We ran PBEsol on the (001) face of Pd₄Ni [I4/mmm, No. 139] (9.3 Å thick film) and found that its work function is 5.2 eV. We ran r2SCAN on Cd substituting for Pd in PdNi2Sn [P4/mmm] (1 in 8) and found that its substitution energy is 1.0 eV. We ran r2SCAN on HfZr7N8 [C2/m] and found that its lattice constant a is 5.607 Å, its lattice constant b is 3.235 Å and its lattice constant c is 21.25 Å. We ran PBEsol on Fe2NiP [P1] (remark: doubtful: it relaxed to a cell whose proportions differ from the given one's by over 8%) and found that its density of states within about 0.4 eV of the Fermi level is 0.805 states/eV per atom, its spin polarisation near the Fermi level is -21.98 % and its largest spin moment on one atom is 2.158 μB. When In_{Ge} (next to 1 Ge and 3 Si) in ordered Ge₁.₅Si₃.₅C [P3m1, No. 156] (substituted fraction x = 1/12) is calculated with PET-OMAD-S (machine-learned potential), the substitution energy is 1.4 eV. We ran HSE06 on the (10-11) face of Pd₂CuIn₄ [R-3m, No. 166] (3.6 Å thick film) (remark: doubtful) and found that its density of states within about 0.2 eV of the Fermi level is 0.415 states/eV per atom. We ran optB86b-vdW on the (100) face of SrMgPdGe₂ [I-4m2, No. 119] (8.6 Å thick film) and found that its work function is 3.6 eV. We ran MACE-MPA-0 (machine-learned potential) on Nb_{Ge}⁰ in Nb₃Ge₂ [P4/mbm, No. 127] (Ge-rich environment, 30 atoms per supercell) and found that its defect formation energy is 3.0 eV. We ran PBEsol on Lu_{Sr} in tetragonal SrTiO₃ [I4/mcm, No. 140] (substituted fraction x = 1/8) and found that its lattice constant a is 5.450 Å, its lattice constant c is 7.828 Å, its mean distance from the doped site to its 12 nearest neighbours is 2.653 Å and its change in volume per atom is -1.125 %. We ran r2SCAN on Se_{Pd}⁰ in K₂PdSe₂ [Immm, No. 71] (35-atom simulation cell, with respect to the elemental phases) and found that its defect formation energy is 0.8 eV. When the (010) face of Sc₂Te₃ [C2/m, No. 12] (12.2 Å thick film) is calculated with HSE06, the surface energy is 0.3 J/m². We ran HSE06 on SrBiO₃ [R-3, No. 148] and found that its calculated band gap is 1.5 eV. We ran r2SCAN on MgBeSi2As2P2 [C2] and found that its volume is 20 Å³ per atom. We ran HSE06 on V_{Y}⁰ (next to 3 P and 3 Te) in Y₈ZnP₃Te₄ [R-3m, No. 166] (supercell size: 32 atoms) and found that its density of states within about 0.4 eV of the Fermi level is 0.348 states/eV per atom. We ran HSE06 on the (010) face of ordered Ga₀.₆Al₀.₄P₀.₈Sb₀.₂ [Cm, No. 8] (5.9 Å thick film) and found that its calculated band gap is 1.0 eV. When CaNb2O6 [C2/m] is calculated with HSE06, the shortest distance between two atoms is 1.793 Å.